First-principles data

1. orthorhombic ordered ScCu2Al2.5Ga0.5 (Cmmm): PET-OMat-S (machine-learned potential) G_VRH 64.40 GPa, VRH-averaged elastic modulus E 158.4 GPa, maximum phonon frequency at Γ (simulation cell) 495.5 cm⁻¹, ΔH_mix relative to ScCu2Al3 (P6/mmm) and ScCu2Ga3 (P6/mmm) -7.518 meV atom⁻¹, Poisson's ratio from the Hill-averaged bulk and shear moduli 0.230, longitudinal wave speed c_L in a polycrystal 6.197 km/s
2. orthorhombic Ti3Fe2Ru4Si3 (Imm2): vdW-DF2 G_VRH 106.4 GPa, VRH-averaged elastic modulus E 271.3 GPa, maximum phonon frequency at Γ (simulation cell) 339.6 cm⁻¹, ΔH_mix relative to TiFe2Si (Fm-3m) and TiRu2Si (Fm-3m) 29.52 meV atom⁻¹, Poisson's ratio from the Hill-averaged bulk and shear moduli 0.274, longitudinal wave speed c_L in a polycrystal 6.737 km/s
3. tetragonal BaPt4Si4 (I4/m): MACE-MPA-0 (machine-learned potential) G_VRH 58.18 GPa, VRH-averaged elastic modulus E 153.0 GPa, elastic stiffness constant C11 198.5 GPa, elastic stiffness constant C12 98.02 GPa, elastic stiffness constant C13 91.51 GPa, elastic stiffness constant C33 293.4 GPa
4. monoclinic SiSnBi (Cm): r2SCAN G_VRH 14.83 GPa, VRH-averaged elastic modulus E 37.31 GPa, Poisson's ratio from the Hill-averaged bulk and shear moduli 0.258, longitudinal wave speed c_L in a polycrystal 2.476 km/s, transverse wave speed c_T in a polycrystalline solid 1.414 km/s, Debye temperature (elastic) 156.8 K
5. triclinic ordered Tl2S0.5Te0.5 (P-1): PBEsol G_VRH 9.87 GPa, VRH-averaged elastic modulus E 25.68 GPa, Poisson's ratio from the Hill-averaged bulk and shear moduli 0.301, longitudinal wave speed c_L in a polycrystal 2.012 km/s, transverse wave speed c_T in a polycrystalline solid 1.073 km/s, Debye temperature (elastic) 112.9 K
6. monoclinic Co4Pt4NiRh5 (Pm): SevenNet-l3i5 (machine-learned potential) G_VRH 76.25 GPa, VRH-averaged elastic modulus E 207.7 GPa, maximum phonon frequency at Γ (simulation cell) 298.8 cm⁻¹, ΔH_mix relative to Co2Pt2Ni3 (R3m) and Co2Pt2Rh3 (R3m) -5.647 meV atom⁻¹, Poisson's ratio from the Hill-averaged bulk and shear moduli 0.362, longitudinal wave speed c_L in a polycrystal 5.034 km/s
7. tetragonal LaNiAgSi2 (P4/nmm): PET-OMat-S (machine-learned potential) G_VRH 60.66 GPa, VRH-averaged elastic modulus E 153.0 GPa, elastic stiffness constant C11 181.2 GPa, elastic stiffness constant C12 59.35 GPa, elastic stiffness constant C13 76.10 GPa, elastic stiffness constant C33 175.6 GPa
8. tetragonal U4Ir4GaSn (P4/m): MACE-MPA-0 (machine-learned potential) G_VRH 36.37 GPa, VRH-averaged elastic modulus E 100.7 GPa, maximum phonon frequency at Γ (simulation cell) 142.8 cm⁻¹, ΔH_mix relative to U2Ir2Sn (P4/mbm) and U2Ir2Ga (P4/mbm) -2.745 meV atom⁻¹, Poisson's ratio from the Hill-averaged bulk and shear moduli 0.384, longitudinal wave speed c_L in a polycrystal 3.537 km/s
9. triclinic ordered Ta0.5Nb0.5P2 (P1): PET-OMat-S (machine-learned potential) G_VRH 88.22 GPa, VRH-averaged elastic modulus E 218.4 GPa, Poisson's ratio from the Hill-averaged bulk and shear moduli 0.238, longitudinal wave speed c_L in a polycrystal 6.145 km/s, transverse wave speed c_T in a polycrystalline solid 3.604 km/s, Debye temperature (elastic) 470.1 K
10. triclinic La2Cu3Pd3Al (P1): PET-OMat-S (machine-learned potential) G_VRH 23.21 GPa, VRH-averaged elastic modulus E 64.27 GPa, maximum phonon frequency at Γ (simulation cell) 290.0 cm⁻¹, Poisson's ratio from the Hill-averaged bulk and shear moduli 0.384, longitudinal wave speed c_L in a polycrystal 3.898 km/s, transverse wave speed c_T in a polycrystalline solid 1.689 km/s
11. ZrTiPd2 (P4/mmm): SevenNet-l3i5 (machine-learned potential) G_VRH 14.72 GPa, VRH-averaged elastic modulus E 42.74 GPa, elastic stiffness constant C11 154.6 GPa, elastic stiffness constant C12 151.0 GPa, elastic stiffness constant C13 134.7 GPa, elastic stiffness constant C33 187.4 GPa
12. orthorhombic Ba6Au3As2P (Immm): PET-OMat-S+D3(BJ) (machine-learned potential) G_VRH 21.21 GPa, VRH-averaged elastic modulus E 53.76 GPa, maximum phonon frequency at Γ (simulation cell) 164.3 cm⁻¹, ΔH_mix relative to Ba2AuP (Fm-3m) and Ba2AuAs (Fm-3m) -0.423 meV atom⁻¹, Poisson's ratio from the Hill-averaged bulk and shear moduli 0.267, longitudinal wave speed c_L in a polycrystal 3.052 km/s
13. monoclinic Nb5V (C2/m): PET-MAD-S 1.6 (machine-learned potential) G_VRH 13.56 GPa, VRH-averaged elastic modulus E 39.24 GPa, Poisson's ratio from the Hill-averaged bulk and shear moduli 0.447, longitudinal wave speed c_L in a polycrystal 4.149 km/s, transverse wave speed c_T in a polycrystalline solid 1.289 km/s, Debye temperature (elastic) 168.4 K
14. orthorhombic Li2BaP2 (Fmmm): PET-OMAD-S (machine-learned potential) G_VRH 48.96 GPa, VRH-averaged elastic modulus E 105.5 GPa, Poisson's ratio from the Hill-averaged bulk and shear moduli 0.077, longitudinal wave speed c_L in a polycrystal 5.397 km/s, transverse wave speed c_T in a polycrystalline solid 3.653 km/s, Debye temperature (elastic) 442.4 K
15. rhombohedral BaRh2Sb (R-3m): PET-OMat-S (machine-learned potential) G_VRH 25.11 GPa, VRH-averaged elastic modulus E 67.25 GPa, elastic stiffness constant C11 148.5 GPa, elastic stiffness constant C12 70.69 GPa, elastic stiffness constant C13 32.62 GPa, elastic stiffness constant C33 91.28 GPa
16. orthorhombic Y3ZnN (Cmcm): SevenNet-0 (machine-learned potential) G_VRH 20.39 GPa, VRH-averaged elastic modulus E 54.85 GPa, Poisson's ratio from the Hill-averaged bulk and shear moduli 0.345, longitudinal wave speed c_L in a polycrystal 4.013 km/s, transverse wave speed c_T in a polycrystalline solid 1.952 km/s, Debye temperature (elastic) 234.9 K